Q: What does LDA give for AgBiSn (I4mm)?
A: The E_f is 0.1 eV atom⁻¹.

Q: What does BEEF-vdW give for CCrWZr (P6̄m2)?
A: The E_f is 0.1 eV atom⁻¹.

Task: estimate the LDA result for Au₄RuSc₅ (P4/mmm) (remark: doubtful: it includes the strain energy of another functional's geometry).
Answer: E_f -0.8 eV atom⁻¹

Task: estimate the WC result for Cu₂O₄Ti (Fd3̄m) (remark: doubtful: it includes the strain energy of another functional's geometry).
Answer: E_f -1.5 eV atom⁻¹

Task: estimate the PBEsol result for Al₄AuGdGe₂ (R3̄m).
Answer: E_f -0.5 eV atom⁻¹

Task: estimate the PBEsol result for Ca2MnZnO2SeS (P3m1).
Answer: E_f -1.8 eV atom⁻¹

Q: What does BEEF-vdW give for UPSe (P4/nmm)?
A: The E_f is -1.1 eV atom⁻¹.

Task: estimate the rev-vdW-DF2 result for Zr5C4 (R-3m) (remark: doubtful: it includes the strain energy of another functional's geometry).
Answer: E_f -0.9 eV atom⁻¹